Computed values

Compound & Symmetry & System & Theory & Result \\
\hline
HfTe5 & Cmcm & - & r2SCAN+D3(BJ) & longest Hf–X distance (X = first-shell neighbor) 2.974 angstrom \\
tetragonal TaTiNb4Ge4 & P4/m & biaxial ε_∥ = +1.5%, (110) plane & r²SCAN & volume 17 A^3/atom \\
V3SSe5 & Cm & - & r2SCAN+D3(BJ) & mean distance between the vanadium site and the 6 closest atoms 2.466 angstrom \\
Mn2Au3Al & P4mm & - & PET-OMat-S (machine-learned potential) & lowest zone-center optical phonon frequency (negative if imaginary) 55.35 cm-1 \\